Br2NbSSe (space group P-1, No. 2)
functional: r2SCAN+rVV10
DOS-weighted average of E − E_VBM over occupied Br 4p states: -2.97 eV

LaAg2Ga2 (space group I4/mmm)
functional: r2SCAN meta-GGA
interband ε_2 at 0.5 eV: 37
interband ε_2 at 0.75 eV: 35
interband ε_2 at 1 eV: 28
interband ε_2 at 1.25 eV: 17
interband ε_2 at 1.5 eV: 13
interband ε_2 at 2 eV: 12

CdF8Hg2Pb (space group I-4m2, No. 119)
functional: r2SCAN meta-GGA
hole effective mass in the ab plane: 2.4 mₑ

Al4Ga4Mg (space group I4/mmm, No. 139)
functional: r2SCAN meta-GGA
single-crystal elastic constant C11: 95.7 GPa
single-crystal elastic constant C12: 57.5 GPa
single-crystal elastic constant C13: 57.9 GPa
single-crystal elastic constant C33: 80.8 GPa
single-crystal elastic constant C44: 19.3 GPa
single-crystal elastic constant C66: 20.3 GPa

Co3Nb2Rh3 (space group Pmmm, No. 47)
functional: r2SCAN meta-GGA
average QTAIM charge of Nb: 1.35 e
average QTAIM charge of Co: -0.13 e
average QTAIM charge of Rh: -0.77 e

AgAu5Ba6 (space group Immm, No. 71)
functional: r2SCAN meta-GGA
intraband plasma frequency: 4.76 eV
Fermi-surface rms average of v_F: 5.82 ×10⁵ m/s
electrical resistivity times electron MFP: 13.3 ×10⁻¹⁶ Ω m²
lowest Drude plasma frequency: 4.73 eV
maximum Drude plasma frequency: 4.81 eV
best-axis ρλ: 12.9 ×10⁻¹⁶ Ω m²

Ca2O6SbTl3 (space group C2/m, No. 12)
functional: HSE06 hybrid DFT
calculated band-gap energy: 1.8 eV

Sc2Ir5GeSi2 (space group P4/mbm)
functional: r2SCAN meta-GGA
CIE 1976 lightness: 75
CIELAB a*: 2
CIE b*: 4
CIELAB chroma: 5